ScNi4Bi [F-43m] by DFT-r2SCAN => density of states at the Fermi level 1.01 per eV per atom
Zr-Rh-Cu compound Zr₂RhCu [#11] by DFT-r2SCAN => density of states at the Fermi level 0.55 per eV per atom
Ti-V-W compound TiVW [#74] by DFT-r2SCAN => density of states at the Fermi level 1.50 per eV per atom
Zr2Ga2Al [P4/mbm] by DFT-r2SCAN => density of states at the Fermi level 0.31 per eV per atom
Ca₂InSbP [#11] by r²SCAN+rVV10 => density of states at the Fermi level 0.16 per eV per atom
Zr-In compound Zr₂In [#12] by DFT-r2SCAN => density of states at the Fermi level 0.52 per eV per atom
Ca-Mg-Cu compound CaMgCu [#14] by DFT-r2SCAN => density of states at the Fermi level 0.51 per eV per atom
La-Ga-Al compound La₃Ga₅Al₆ [#59] by DFT-r2SCAN => density of states at the Fermi level 0.30 per eV per atom
Sc-Ni-Au compound ScNiAu₂ [#119] by DFT-r2SCAN => density of states at the Fermi level 0.32 per eV per atom
PdPtAu6 [P4/mmm] by DFT-r2SCAN => density of states at the Fermi level 0.37 per eV per atom
Ca-Cu-Al compound CaCu₆Al₅ [#70] by DFT-r2SCAN => density of states at the Fermi level 0.22 per eV per atom
Sr2Ca3Pd4 [P21/c] by DFT-r2SCAN => density of states at the Fermi level 0.37 per eV per atom